Task: estimate the PBEsol+U result for LaScV2O8 (I-4m2) (remark: doubtful).
Answer: harmonic mean of the directional hole effective masses 1.414 m₀

Task: estimate the LDA result for AlGaS2I2 (Pc, No. 7).
Answer: harmonic mean of the directional hole effective masses 0.792 m₀